| crystal | case | functional | remark | result |
|---|---|---|---|---|
| a shorted capacitor of tetragonal (P4mm) BaTiO3 (001) between Ir-ended IrAl(001) electrodes | 17 cation planes thick, ending in TiO2, CsCl-type IrAl strained to fit the film, abrupt single-domain model | r²SCAN+rVV10 | not checked against measurements; the electrode is strained by up to 6.2% | out-of-plane strain in the film's middle (relative to the bulk at the same in-plane lattice) -0.7 % |
| hexagonal wurtzite GaN(0001) slab between the Ti-terminated (111) surfaces of two TiC electrodes shorted together | 8 cation planes thick, rock-salt TiC strained to fit the film, abrupt single-domain model | r²SCAN+rVV10 | not checked against measurements | out-of-plane strain in the film's middle (relative to the bulk at the same in-plane lattice) -0.1 %; mean out-of-plane polar cation-anion offset in the bulk 0.64 Å |
| a shorted capacitor of tetragonal (P4mm) KNbO3 (001) between VO2-ended SrVO3(001) electrodes | 17 cation planes thick, ending in KO, cubic perovskite SrVO3 strained to fit the film, abrupt single-domain model | r²SCAN+rVV10 | not checked against measurements | out-of-plane strain in the film's middle (relative to the bulk at the same in-plane lattice) -0.2 %; mean out-of-plane polar cation-anion offset in the bulk 0.14 Å |
| P4mm PbTiO3(001) slab between two SrO-terminated SrRuO3(001) electrodes held at the same potential | 17 cation planes thick, ending in TiO2, at -3% biaxial strain, cubic perovskite SrRuO3 strained to fit the film, abrupt single-domain model | r²SCAN+rVV10 | not checked against measurements | out-of-plane strain in the film's middle (relative to the bulk at the same in-plane lattice) -4.2 %; mean out-of-plane polar cation-anion offset in the bulk 0.60 Å |
| metal–ferroelectric–metal stack (P4mm PbTiO3 (001) film, RhAl (001) electrodes with Rh termination, short-circuited) | 17 cation planes thick, ending in TiO2, CsCl-type RhAl strained to fit the film, abrupt single-domain model | r²SCAN+rVV10 | not checked against measurements; the electrode is strained by up to 7.8% | out-of-plane strain in the film's middle (relative to the bulk at the same in-plane lattice) -2.0 % |
| P4mm BaTiO3(001) slab between two SrO-terminated SrRuO3(001) electrodes held at the same potential | 17 cation planes thick, ending in TiO2, at -2% biaxial strain, cubic perovskite SrRuO3 strained to fit the film, abrupt single-domain model | r²SCAN+rVV10 | not checked against measurements | out-of-plane strain in the film's middle (relative to the bulk at the same in-plane lattice) -1.2 %; mean out-of-plane polar cation-anion offset in the bulk 0.20 Å |
| FE KNbO3 (tetragonal, P4mm, (001) orientation) contacted on both sides by VN(001) electrodes shorted together | 17 cation planes thick, ending in KO, rock-salt VN strained to fit the film, abrupt single-domain model, polarity named as it started | r²SCAN+rVV10 | not checked against measurements; the film lost most of its polarization as it relaxed | out-of-plane strain in the film's middle (relative to the bulk at the same in-plane lattice) -0.8 % |
| hexagonal wurtzite ZnO(0001) slab between the N-terminated (111) surfaces of two TaN electrodes shorted together | 8 cation planes thick, rock-salt TaN strained to fit the film, abrupt single-domain model | r²SCAN+rVV10 | not checked against measurements; an electrode reconstructed | out-of-plane strain in the film's middle (relative to the bulk at the same in-plane lattice) -0.1 % |